Simulation summary

According to hybrid DFT (HSE06), a defect pair of a La dopant on an Al site and a Zr dopant on an Al site (La_Al–Zr_Al) in sapphire (aluminum(III) oxide) (remark: some electrons of La_Al–Zr_Al(-2) may be the host's own; shallow levels aren't counted) has a lowest stable q of -2 e. At the hybrid DFT (HSE06) level, N on O's site in hexagonal La2O3 in P-3m1 (remark: shallow levels aren't counted) shows a lowest stable q of -1 e. At the hybrid DFT (HSE06) level, a defect pair of a Sc dopant on a Hf site and a Si dopant on a Hf site (Sc_Hf–Si_Hf) in HfZrO4 (hafnium zirconate) in Pc, No. 7 (ordered alloy) (remark: some electrons of Sc_Hf–Si_Hf(-3) may be the host's own; shallow levels aren't counted) shows a lowest stable q of -3 e. According to hybrid DFT (HSE06), a defect pair of a N dopant on an O site and a S dopant on an O site (N_O–S_O) in monoclinic hafnium(IV) oxide in P21/c, No. 14 (remark: a level of N_O–S_O may be missing; shallow levels aren't counted) has a lowest stable q of -1 e. According to hybrid DFT (HSE06), Ga on Zn's site next to N on O's site in InGaZnO4 in P2/m (an ordered alloy) (remark: shallow levels aren't counted) has a lowest stable q of 0 e. According to hybrid DFT (HSE06), a defect pair of an Al dopant on an Y site and an Al dopant on an Y site (Al_Y–Al_Y) in bixbyite yttrium sesquioxide (remark: shallow levels aren't counted) has a lowest stable q of -1 e. At the hybrid DFT (HSE06) level, a defect pair of a Sn monovacancy and H at an interstitial site (V_Sn–H_i) in rutile tin(IV) oxide (remark: v_Sn–H_i can rearrange into a lower defect; shallow levels aren't counted) shows a lowest stable q of -3 e. According to hybrid DFT (HSE06), a defect pair of a Fe dopant on a Ga site and interstitial Ga (Fe_Ga–Ga_i) in wurtzite gallium mononitride (remark: Fe_Ga–Ga_i(+1) has rearranged away from the named sites; shallow levels aren't counted) has a lowest stable q of 1 e. At the hybrid DFT (HSE06) level, F on C's site next to interstitial N in 4H-SiC in P63mc (remark: F_C–N_i can rearrange into a lower defect; shallow levels aren't counted) shows a lowest stable q of 1 e. According to hybrid DFT (HSE06), a defect pair of a C dopant on an O site and an O monovacancy (C_O–V_O) in bixbyite diindium trioxide in Ia-3, No. 206 (remark: shallow levels aren't counted) has a lowest stable q of 0 e. According to hybrid DFT (HSE06), a defect pair of a C dopant on an O site and Li at an interstitial site (C_O–Li_i) in low quartz (silicon(IV) oxide) (remark: shallow levels aren't counted) has a lowest stable q of -1 e. According to hybrid DFT (HSE06), a defect pair of a Sb dopant on a Si site and a Si monovacancy (Sb_Si–V_Si) in zinc-blende SiGe (ordered alloy) (remark: Sb_Si–v_Si(-2) can rearrange into a lower defect; Sb_Si–v_Si can rearrange into a lower defect; shallow levels aren't counted) has a lowest stable q of -2 e.